{"compound": "Ga3V3N8", "space_group": "P-6", "method": "DFT (PBEsol)", "a [angstrom]": 8.137, "cell parameter along the c axis [angstrom]": 3.136, "mass density [g/cc]": 4.378, "⟨d_NN⟩ [angstrom]": 1.790}
{"compound": "Bi2O2Se", "space_group": "I4/mmm", "system": "-0.75% uniaxial strain along [001]", "method": "DFT (PBEsol)", "calculated band gap E_g [eV]": 0.3}
{"compound": "BaTaO3", "space_group": "Pm-3m", "method": "DFT (PBE)", "isotropic Poisson ratio (VRH)": 0.279, "polycrystalline longitudinal elastic wave velocity v_l [km/s]": 5.923, "shear sound speed (polycrystalline) [km/s]": 3.280, "elastic Debye temperature θ_D [K]": 451.2}
{"compound": "ordered Ge0.25Si0.75", "space_group": "Fmm2", "method": "Tersoff (force field)", "volume [A^3/atom]": 22}